Simulation summary

Crystal  Symmetry  Case  experiment  Method  Remark  Result
Cs3PrAc2Se6  C2/m  -  -  HSE06  4f levels left out  calculated direct band gap 3.17 eV; calculated electronic band gap E_g with SOC included 2.83 eV; calculated smallest direct gap including spin–orbit coupling (SOC) 3.03 eV
HoMn₆Ge₆  P6/mmm  -  -  r2SCAN  -  number of 5d electrons per holmium atom in filled states 2.5; mean energy of the filled holmium 5d states measured from the Fermi level -3.17 eV; number of 3d electrons per manganese atom in filled states 5.9; mean energy of the filled manganese 3d states measured from the Fermi level -2.08 eV; number of 4s electrons per germanium atom in filled states 1.4; mean energy of the filled germanium 4s states measured from the Fermi level -8.97 eV
HfTaMnRu  P4mm  99Ru Mössbauer resonance  -  r2SCAN  -  Ru isomer shift δ (vs. Ru metal) -0.01 mm/s; Ru quadrupole coupling constant -0.05 mm/s; EFG V_zz (Ru) -0.58 ×10²¹ V/m²; EFG asymmetry parameter η at the Ru site 0.00
Ti₄CBi₂  I4/mmm  -  -  r2SCAN  -  N(E_F) with SOC 0.47 per eV per atom
Ba₂Co₂PaO₆  R3̄m  -  -  r2SCAN+U shifted to the HSE06 gap  -  direct absorption onset at α = 1 μm⁻¹ 3.31 eV; calculated absorption onset energy minus bandgap 0.14 eV; direct absorption onset at α = 10 μm⁻¹ 3.48 eV; direct absorption coefficient at 589 nm 0.00 per μm; ideal solar cell efficiency η (thickness L = 0.5 μm, direct absorption) 2.3 %
spinel Er₂CdS₄  -  -  density = 5.47 g/cm³ (spinel, calculated from lattice parameter)  r2SCAN  -  shear modulus μ 25.2 GPa; elastic modulus 67.7 GPa; Poisson's ratio (μ) 0.34; mass per unit volume 5.51 g/cm³; hydrostatic bulk modulus 70.7 GPa; universal anisotropy index A^U 0.50
Sr₈Bi₄OF₂  I4/mmm  -  -  r2SCAN shifted to the HSE06 gap + SOC  -  ordinary index n_o at 589 nm (E ⊥ c) 3.31; c-axis refractive index at 589 nm 3.36
CaCuAl  Pbcm  -  -  r2SCAN  -  elastic modulus c11 97.3 GPa; elastic modulus c12 38.5 GPa; elastic modulus c13 27.2 GPa; elastic modulus c22 110 GPa; elastic modulus c23 55.2 GPa; elastic modulus c33 103 GPa
GdCoSnH₂  P6₃/mmc  -  -  r2SCAN  -  magnetic polarization J 1.34 T; spin polarisation at the Fermi level -24 %
CsCe2AgSe4  Cmcm  -  -  r2SCAN+rVV10  -  mean net atomic charge of Cs from Bader analysis 0.78 e; mean net atomic charge of Ag from Bader analysis 0.19 e; mean net atomic charge of Ce from Bader analysis 1.81 e; mean net atomic charge of Se from Bader analysis -1.15 e
Hf₆ZnIn  P4/mmm  -  -  r2SCAN  -  shear modulus μ 61.0 GPa; elastic modulus 154 GPa; Poisson's ratio (μ) 0.27; mass per unit volume 12.6 g/cm³; hydrostatic bulk modulus 110 GPa; universal anisotropy index A^U 0.25
CaNiZn  C2/m  -  -  r2SCAN  -  elastic modulus c46 11.5 GPa
BaY₂Ni₄Ga₂  C2/m  -  -  r2SCAN  -  bulk modulus B 83 GPa
Ca₂CuTeO₆  P2₁/c  -  -  r2SCAN+U  -  average spin moment m_s per Cu site including the moments it induces 1 Bohr magnetons
AgMnSnSe₄  Imma  -  -  r2SCAN + SOC  -  magnetocrystalline anisotropy coefficient 0.78 MJ/m³; magnetic anisotropy energy (MAE) 0.83 meV per magnetic atom; magnetic anisotropy field H_K 7.3 T; κ (magnetic hardness) 3.67; theoretical maximum energy product 15 kJ/m³; spin magnetization μ₀M 0.27 T
Sc₆Pd₅Ge  P2/m  -  -  r2SCAN  -  Re ε_r at 633 nm wavelength -4.1; imaginary dielectric function ε_2(633 nm) 7.1
Sc2Fe9Al8  R-3m  -  -  r2SCAN  -  average volume of scandium atoms by Bader partitioning 11.4 Å³; average volume of iron atoms by Bader partitioning 18.0 Å³; average volume of aluminum atoms by Bader partitioning 10.2 Å³
KGe₃AsP₂  Pmc2₁  -  -  r2SCAN+rVV10  -  average electron effective mass 0.49 mₑ
C₁₂H₁₈O₅  Pc  -  -  r2SCAN+rVV10  -  atomic volume 8 A^3/atom
SrPtAuIn₂  P4/nmm  -  -  r2SCAN  -  imaginary part of the interband dielectric function at 3 eV 5.7; imaginary part of the interband dielectric function at 5 eV 5.1
KHAs₂O₆  P2₁/c  -  -  r2SCAN shifted to the HSE06 gap  -  direct absorption onset at α = 1 μm⁻¹ 5.61 eV; calculated absorption onset energy minus bandgap 0.48 eV; direct absorption onset at α = 10 μm⁻¹ 6.34 eV; direct absorption coefficient at 589 nm 0.00 per μm; ideal solar cell efficiency η (thickness L = 0.5 μm, direct absorption) 0.0 %
Ca2Au3Ga4Sn  P-4m2  -  -  r2SCAN  -  N(E_F) 0.34 per eV per atom
Na2CdGe2S6  Cc  -  -  HSE06  -  calculated E_g 3.4 eV
Na₂CoFeF₈  Cmmm  -  -  r2SCAN+U  -  N_v at room temperature 4.3e+20 cm⁻³; energy separation to the next valence band of the same spin 0.81 eV; separation of the valence-band edges of the two spin channels 0.56 eV
Zr₂MoB₆  P6/mmm  -  -  r2SCAN  -  unscreened free-carrier plasma energy ħω_p 5.90 eV; lowest principal unscreened plasma frequency 5.67 eV; lowest plasmon energy 21.50 eV; localized surface plasmon resonance quality factor −ε_1/ε_2 at 633 nm 0.08; fraction of incident sunlight absorbed by an opaque specimen 40 %; T_lum (film thickness 10 nm) 30 %
V2Cr4Ga3C3  C2/c  -  -  r2SCAN  -  3d-projected local density of states at the Fermi level per eV per vanadium atom 0.77; 3d-projected local density of states at the Fermi level per eV per chromium atom 0.96; 4s-projected local density of states at the Fermi level per eV per gallium atom 0.022; 4p-projected local density of states at the Fermi level per eV per gallium atom 0.095; 2p-projected local density of states at the Fermi level per eV per carbon atom 0.087
CdZnSe₂  Pnma  -  -  r2SCAN + SOC  -  valence-band spin splitting 0.00 meV; coefficient α of the SOC-induced valence-band spin splitting 0.00 eV Å; conduction-electron spin splitting 0.00 meV; conduction band spin splitting parameter α_c 0.00 eV Å
C₂₈H₂₆N₄O₄  P1̄  -  -  r2SCAN+rVV10  -  energy offset between the first and second valence bands 0.03 eV
Cs₂HgTcCl₆  R3̄m  -  -  r2SCAN+rVV10  -  absolute value of the spin moment μ_S at the Tc site (SOC included) 2.06 Bohr magnetons
ZnZr₂Se₄  Fd3̄m  -  -  r2SCAN  -  closest Zn–Se contact distance 2.42 Å; closest Zr–Se contact distance 2.72 Å
SrAu₄Si₂  Cmmm  -  -  r2SCAN  -  4d-projected local density of states at the Fermi level per eV per strontium atom 0.49; 5d-projected local density of states at the Fermi level per eV per gold atom 0.089; 3p-projected local density of states at the Fermi level per eV per silicon atom 0.37
SrSn3O4  P-62c  -  -  HSE06  -  calculated E_g 2.4 eV